We ran hybrid DFT (HSE06) on substitutional Ca on the Mg site (CaMg) in SrMg2InGe (I4mm, #107) (1 in 10) and found that its N(E) within ~0.4 eV of EF is 0.261 states/eV per atom.

When Hf5ZrN6 (Cm, #8) is calculated with MS-B86bl, the N(E) within ~0.4 eV of EF is 0.236 states/eV per atom.

When Cu substituting for Ni (site 3 of 3) in MnFe4Pt2Ni3 (P4mm) (16.7% Cu) is calculated with r2SCAN+rVV10, the N(E) within ~0.4 eV of EF is 0.649 states/eV per atom, the spin polarization near the Fermi level is -56.71 %, the cell spin magnetic moment is 37.16 μB and the largest single-site spin moment (m_max) is 3.702 μB.

When HfPt2S2Se4 (P3m1, #156) is calculated with rVV10 (remark: doubtful: the average over energy may be far from the value at the Fermi level itself, and can even change the other way), the N(E) within ~0.4 eV of EF is 0.142 states/eV per atom.

We ran hybrid DFT (HSE06) on MgLa2CoC (P4/mmm) and found that its N(E) within ~0.4 eV of EF is 0.510 states/eV per atom.

We ran vdW-DF-cx on substitutional Pd on the Rh site (PdRh) in L12 NbRh3 (8.33% Pd) and found that its N(E) within ~0.4 eV of EF is 0.657 states/eV per atom.

When W7Mo (R-3m) is calculated with DFT (PBEsol), the N(E) within ~0.4 eV of EF is 0.498 states/eV per atom.

We ran rev-vdW-DF2 on Hf2Ta2SSe7 (P3m1, #156) and found that its N(E) within ~0.4 eV of EF is 0.362 states/eV per atom.

We ran DFT (PBEsol) on substitutional Rh on the Co site (RhCo) in Fe2CoPt2Ni3 (P4mm, #99) (1 in 4) and found that its N(E) within ~0.4 eV of EF is 0.924 states/eV per atom, its spin polarization near the Fermi level is -47.75 %, its cell spin magnetic moment is 39.76 μB and its largest single-site spin moment (m_max) is 2.979 μB.

When substitutional Ru on the Ir site (RuIr) in BaIr2Ga9 (P6/mmm, #191) (1 in 4) is calculated with DFT (PBEsol), the N(E) within ~0.4 eV of EF is 0.208 states/eV per atom.

We ran optB88-vdW on substitutional Pb on the Ga site (PbGa) in BaIrGa2 (P63/mmc, #194) (1 in 16) and found that its N(E) within ~0.4 eV of EF is 0.661 states/eV per atom.

We ran rMS-RPBEl on a neutral Zr vacancy (VZr) (site 2 of 5) in HfZr12Al3 (P4/mmm, #123) (32-atom cell) and found that its N(E) within ~0.4 eV of EF is 1.065 states/eV per atom.

When Co2Ni3Cu (P-3m1, #164) is calculated with r2SCAN+rVV10, the N(E) within ~0.4 eV of EF is 0.942 states/eV per atom, the spin polarization near the Fermi level is -69.85 % and the largest single-site spin moment (m_max) is 1.980 μB.

When Hf4Ti2Si3Ge (Cm, #8) is calculated with hybrid DFT (HSE06), the N(E) within ~0.4 eV of EF is 0.444 states/eV per atom and the ΔH_mix relative to Hf2TiSi2 (C2/m) and Hf2TiGe2 (C2/m) is 12.93 meV per atom.

We ran PBEsol+SOC on B2 BeCu and found that its N(E) within ~0.4 eV of EF is 0.259 states/eV per atom.

When substitutional S on the O site (SO) (4-fold site) in PbO2 (Pnma, #62) (12.5% S) is calculated with LAK (remark: doubtful: the average over energy may be far from the value at the Fermi level itself, and can even change the other way), the N(E) within ~0.4 eV of EF is 0.133 states/eV per atom.

We ran SG4 on ZrRh8Sb2 (Immm) and found that its N(E) within ~0.4 eV of EF is 0.825 states/eV per atom.

When a neutral La vacancy (VLa) in La3RhAl3Ge2 (P31m, #157) (27-atom cell) is calculated with DFT (r2SCAN), the N(E) within ~0.4 eV of EF is 0.375 states/eV per atom.

When BaIr4Ge6 (I-42m) is calculated with r2SCAN-L, the N(E) within ~0.4 eV of EF is 0.249 states/eV per atom.

When a neutral Ru vacancy (VRu) (site 1 of 2) in Ti6Ru7Al16 (Fm-3m, #225) (29-atom cell) is calculated with DFT (r2SCAN), the N(E) within ~0.4 eV of EF is 0.706 states/eV per atom.

When a neutral As vacancy in Mg4As3 (I-43d) (56-atom cell) is calculated with MS0, the N(E) within ~0.4 eV of EF is 0.367 states/eV per atom.

When substitutional Zr on the Hf site (ZrHf) in HfMoGe (P31m, #157) (1 in 9) is calculated with hybrid DFT (HSE06), the N(E) within ~0.4 eV of EF is 0.615 states/eV per atom.

We ran DFT (PBEsol) on substitutional Si on the Ge site (SiGe) in a sheet of TaGeTe4 (1 in 6) and found that its N(E) within ~0.4 eV of EF is 0.359 states/eV per atom.

We ran r2SCAN-L on W substituting for Mo in A15 Mo3Ge (Pm-3n) (8.33% W) and found that its N(E) within ~0.4 eV of EF is 0.500 states/eV per atom.